| formula | symmetry | case | theory | deuterium isotopic shift Δν in the harmonic approximation (D substituted for the defect H) [cm-1] | H/D wavenumber ratio in the harmonic approximation on deuteration of the defect |
|---|---|---|---|---|---|
| monoclinic hafnium(IV) oxide | P2_1/c | hydrogen-sulfur pair (H_i–S_O), charge -1, at a 3-fold site of O, C1 symmetry, local vibrational mode: the 2nd highest of 3 | r2SCAN | -336.0 | 1.386 |